DFT results

[PBEsol ΔSCF on r²SCAN+rVV10 geometries] α-cristobalite SiO2(101) with 4.9 single silanols per nm², Si atom (in H3O3Si; bonded to 2 H and O, and to O of the surface) of the adsorbed product of the step O-SiH3* + O3 → O-SiH2(OOOH)* (earlier: SiH3(NiPr2) binds at O-H and loses NiPr2 as HNiPr2), coverage 0.61 per nm² (remark: not checked against measurements; the product may have lower forms): Si 2p3/2 BE shift from the gas-phase SiH3(NiPr2) value for Si with bonds to 3 H and N = 1.28 eV
[PBEsol ΔSCF on r²SCAN+rVV10 geometries] Ru(0001), with a full layer of H in fcc hollows, C atom (in C6H16N, which has no bond to the surface; bonded to 2 H, N and C; one of 3 alike) of reacted NEt3 (turned into C6H16N (with H from the slab, with no bond to the surface)), coverage 0.99 per nm² (remark: not checked against measurements; other products may be lower; the hole is probably overscreened in this small cell; a charge-transfer final state, so the main line may lie higher): core-level C 1s binding-energy shift (relative to C bonded to 2 H, N and C in gaseous NEt3, after adding the adsorbate-free surface's work function) = 1.55 eV